{"compound": "cubic diamond (carbon)", "system": "Al-O pair (Al_C–O_C), charge 0, spin 1/2, about Cs symmetry, nucleus: C with 4 C at 1.50 to 1.55 Å, 1.5 Å from the atom with the most spin", "method": "PBEsol on HSE06 geometries", "isotropic HFCC for ¹³C [MHz]": -16.6, "¹³C anisotropic hyperfine parameter b (A∥ = a + 2b) [MHz]": -1.03, "net spin within the atom's Voronoi cell [electrons]": 0.001}
{"compound": "4H-silicon carbide", "space_group": "P6_3mc", "system": "Cl-Ti pair (Cl_C–Ti_Si), 4H polytype, charge +2, spin 1/2, on the quasi-cubic site of C and the quasi-cubic site of Si, about Cs symmetry, nucleus: C with 3 Si at 1.83 to 1.88 Å and 1 Ti at 1.96 Å, 1.96 Å from the atom with the most spin", "method": "r2SCAN on HSE06 geometries", "remark": "in a test radical the isotropic part was over 25% off the all-electron value", "isotropic HFCC for ¹³C [MHz]": -10.1, "¹³C anisotropic hyperfine parameter b (A∥ = a + 2b) [MHz]": 0.49}